Computed values

rev-vdW-DF2 gives the reaction Co(cyclo[CCHCHCHCH])* → Co* + cyclo[CCHCHCHCH]* on Co/Si-terminated CoSi2(110) (remark: the saddle has no imaginary mode on a rigid slab) a stretched Co-C bond length in the TS geometry (bond breaking) of 3.23 Å, a q_ads(TS), net Bader charge of -1.46 e and a ZPVE correction to the forward barrier height of -0.02 eV.